HSE06 hybrid DFT predicts that CrVO4-type InPO4 (Cmcm, orthorhombic) has a computed band gap of 4.48 eV. In experiments on it, the band gap is 4.5 eV (orthorhombic). HSE06 hybrid DFT predicts that La24Al7VO48 (Cm) has a computed band gap of 3.06 eV. HSE06 hybrid DFT gives SrCd3O4 (Cmmm, orthorhombic) a computed band gap of 1.46 eV. r2SCANh predicts that SrMg2P2 (P-3m1, trigonal) has a computed band gap of 2.27 eV. HSE06 hybrid DFT predicts that LiIn2I3 (Pnma, orthorhombic) has a computed band gap of 2.56 eV. r2SCAN+rVV10 gives AlNbCl8 (Cmcm, orthorhombic) a computed band gap of 2.37 eV. r2SCANh predicts that Zn2Ta2O7 (C2, monoclinic) (spin polarisation off) has a computed band gap of 4.81 eV. HSE06 hybrid DFT gives M′-type NdTaO4 (remark: 4f levels left out) a computed band gap of 5.58 eV. DD-r2SCANH with spin-orbit coupling gives tetragonal Y2Ge2O7 a computed band gap of 7.32 eV. HSE06 hybrid DFT gives TaIn15As16 (I-43m, cubic) a computed band gap of 0.00 eV. HSE06 hybrid DFT gives ilmenite-type LiNbO3 a computed band gap of 5.50 eV. As measured, LiNbO3 (R3c) has a band gap of 4.0 eV (approximate value). HSE06 hybrid DFT predicts that FeSi26C27 (F-43m, cubic) has a computed band gap of 0.00 eV. r2SCAN meta-GGA predicts that La3Pd7Ge4 (Immm) has a computed band gap of 0.00 eV. HSE06 hybrid DFT predicts that Be32Se31S (P-43m) has a computed band gap of 3.49 eV. HSE06 hybrid DFT predicts that Nd2Mo4O15 (P-1) (remark: 4f levels left out) has a computed band gap of 3.98 eV. HSE06 hybrid DFT predicts that Sr2AgO2Cl (R-3m) has a computed band gap of 4.21 eV.